DFT results

Compound; System; Theory; Remark; ²⁹Si principal hyperfine coupling constant (smallest in magnitude) [MHz]; Median-magnitude eigenvalue of A(²⁹Si) [MHz]; Largest-magnitude principal component of A(²⁹Si) [MHz]
silicon (Si); Ni_Si defect, charge -1, spin 1/2, about Cs symmetry, nucleus: Si with 1 Ni at 2.24 Å and 3 Si at 2.30 to 2.38 Å, 2.24 Å from the atom with the most spin; HSE; "not the lowest state that a search found; the ground state is unsure; the isotropic part lacks core polarization"; 12.5; 13.8; 16.6
4H-silicon carbide; Cᵢ-Fᵢ associate, 4H polytype, charge -2, spin 1/2, about Cs symmetry, nucleus: Si with 5 C at 1.86 to 1.95 Å, 1.87 Å from the atom with the most spin; HSE; the isotropic part lacks core polarization; 21.3; 21.7; 22.1
beta-silicon nitride; C_N-C_N associate, charge -1, spin 1/2, on the N site with 3 Si at a mean 1.73 Å and the N site with 3 Si at a mean 1.73 Å, about C3h symmetry, nucleus: Si with 4 N at 1.70 to 1.74 Å, 4.3 Å from the atom with the most spin, mean of 3 alike; HSE; "this charge is never the stable one; the isotropic part lacks core polarization"; 2.36; 2.54; 2.96